* LiAgZnGeO4 (Pc): HSE06 calculated band-gap energy 2.64 eV
* ReAsS (Pmn2_1): r2SCAN net magnetization 0.00 μ_B/atom
* WPt2 (Cmcm): r2SCAN bulk elastic modulus 315 GPa
* LiGdZn14Ge16As24P8 (P1): r2SCAN ρ 5.04 g cm⁻³, energy relative to competing phases 41 meV per atom, atomisation energy per atom 3.13 eV atom⁻¹
* LiDyS2 (R-3m): HSE06 V/N 20.2 Å³ per atom
* HfW6O12 (R-3): r2SCAN V/N 12.4 Å³ per atom
* KAg23Ni7InF48 (P-1): r2SCAN+U V/N 13.6 Å³ per atom
* Ra2PO2N2H (Pnma): r2SCAN+rVV10 formation energy per atom -1.87 eV atom⁻¹
* KTlTiO3 (P2_1/m): r2SCAN net magnetization 0.00 μ_B/atom
* TlScS2 (R-3m), (0001) surface: r2SCAN+rVV10 surface energy 0.33 J m-2
* CuGaSi2P4 (I-42m): the study of doping limits (r2SCAN, against HSE06's band edges) lowest Fermi level attainable by p-type doping, referenced to the VBM 0.23 eV, n-type doping limit (E_CBM − E_F) 0.27 eV
* vanadium monosulfide (P6_3/mmc): r2SCAN ρ 4.40 g cm⁻³, energy relative to competing phases -95 meV per atom, atomisation energy per atom 5.13 eV atom⁻¹ [experimental value: density 4.89 g/cm³ (hexagonal, theoretical density)]
* Li3Ta6W2Ir8Al5Sn3 (11-20) surface (R3m): r2SCAN surface energy 2.40 J m-2
* Sc2Mg3Si3 (P6_3/mcm): r2SCAN bulk elastic modulus 70 GPa
* La15TcO16Se4S8 (102) surface (Pmm2): r2SCAN (remark: may be polar) surface energy 0.77 J m-2
* IrPb (P6_3/mmc): r2SCAN formation energy per atom 0.20 eV atom⁻¹
* Sr5Ca3Nb8Si4O28 (P1): DD-RSH-CAM with spin-orbit coupling calculated band-gap energy 2.47 eV
* K2CoTe3O12 (R-3m): r2SCAN+U ρ 4.81 g cm⁻³, energy relative to competing phases -5 meV per atom
* orthorhombic perovskite gadolinium orthogallate (121) surface: r2SCAN ionization potential 6.50 eV
* Zr2Sb (I4/mmm): r2SCAN modulus of elasticity in shear 36 GPa, Young's modulus of elasticity 98 GPa
* chromium monoboride (Cmcm): r2SCAN ρ 6.31 g cm⁻³, energy relative to competing phases 7 meV per atom, atomisation energy per atom 5.26 eV atom⁻¹, density of states at the Fermi level 0.53 per eV per atom [experimental value: density 6.17 g/cm³ (orthorhombic)]
* hexagonal Laves phase Mn2Co3Ge: r2SCAN ρ 7.77 g cm⁻³, energy relative to competing phases 77 meV per atom, atomisation energy per atom 4.25 eV atom⁻¹, density of states at the Fermi level 0.72 per eV per atom
* LaAcN2 (Pc): HSE06 calculated band-gap energy 1.22 eV
* Tb5ZrN6 (C2/m): r2SCAN formation energy per atom -1.96 eV atom⁻¹
* InGeSiAs (Cc): r2SCAN calculated lowest direct bandgap 0.50 eV
* Tb3Pd3Ga8 (130) surface (Imm2): r2SCAN surface energy 1.18 J m-2
* K3Ni5ZnAs6 (001) surface (Imm2): r2SCAN E_ad (intact H2O, r2SCAN) -0.68 eV
* yttrium oxybromide (P4/nmm): PBE0 calculated lowest direct bandgap 6.67 eV, ρ 4.57 g cm⁻³, energy relative to competing phases -77 meV per atom
* CsPd2Si2 (I4/mmm): r2SCAN net magnetization 0.00 μ_B/atom
* MgIn3As3Te (C2/m): PBEsol formation energy per atom -0.28 eV atom⁻¹
* Fe6AlMoP8Se8 (P1): r2SCANh net magnetization 0.04 μ_B/atom
* Ca2NdCd2 (P4/mbm): r2SCAN formation energy per atom -0.24 eV atom⁻¹